Simulation summary

Q: What does PBEsol give for orthorhombic PdTe2 in Pbca (under 1 GPa) (remark: doubtful)?
A: The relative enthalpy ΔH (vs. pyrite-type phase) is -5.570 meV atom⁻¹.

Task: estimate the PBE result for monoclinic Sc3InN4 in C2/m (+1.6% biaxial strain in (100), no Poisson relaxation).
Answer: electron band mass 0.48 m_e

Q: What does PBEsol give for trigonal Li3Ag5 in P3m1?
A: The ΔE_f is -0.07 eV atom⁻¹.

Q: What does PBEsol give for monoclinic Li2H2SeO5 in P21?
A: The electron band mass is 0.75 m_e.

Q: What does MACE-MPA-0 (machine-learned potential) give for trigonal In2NAs in P3m1 (biaxial ε_∥ = -0.5%, (0001) plane)?
A: The strain energy is 0.421 meV atom⁻¹ and the ⟨σ_∥⟩ (tension positive) is -0.614 GPa.

Task: estimate the WC result for monoclinic Cd2SnSiN4 in Pc (under +3% shear between [010] and [001]).
Answer: direction-averaged hole mass m_h (harmonic mean) 0.410 m_e

Task: estimate the PBEsol result for rhombohedral VAlO3 in R-3.
Answer: spin polarization near the Fermi level 99.66 % and largest local magnetic moment (spin contribution) 1.453 Bohr magnetons

Task: estimate the rev-vdW-DF2 result for orthorhombic WMo3Te8 in Imm2 (uniaxially strained by +1% along [001]).
Answer: calculated band gap E_g 0.70 eV